Calculated properties

Q: What does r2SCAN meta-GGA give for LiCdZn2F8 [C2/m]?
A: The ΔHf is -2.42 eV per atom.

Q: What does r2SCAN meta-GGA give for ZnAl2 [P-3m1]?
A: The ΔHf is 0.03 eV per atom.

Task: estimate the r2SCAN+U+rVV10 result for FePdBr7 [Pc].
Answer: ΔHf -0.35 eV per atom

Task: estimate the r2SCAN+rVV10 result for Y2Ag2Te3Se [Cm].
Answer: ΔHf -1.16 eV per atom

Task: estimate the r2SCAN meta-GGA result for BaNi2Ir [R3m].
Answer: ΔHf -0.12 eV per atom

Q: What does r2SCAN meta-GGA give for ZrIr [Cmcm]?
A: The ΔHf is -0.94 eV per atom.

Q: What does r2SCAN+U give for Ba2YV3O8 [Pmmm]?
A: The ΔHf is -2.94 eV per atom.

Q: What does r2SCAN+U give for chromium(III) phosphate (CrPO4) [Pnma]?
A: The ΔHf is -2.46 eV per atom.

Q: What does r2SCAN meta-GGA give for V4FeIr5 [P4/mmm]?
A: The ΔHf is -0.48 eV per atom.

Q: What does r2SCAN+U give for PbNiSi2O6 [C2/c]?
A: The ΔHf is -2.39 eV per atom.

Q: What does r2SCAN meta-GGA give for ZrCo6Sn6 [P6/mmm]?
A: The ΔHf is 0.00 eV per atom.

Task: estimate the r2SCAN meta-GGA result for Sc2FePd9 [P4/mmm].
Answer: ΔHf -0.62 eV per atom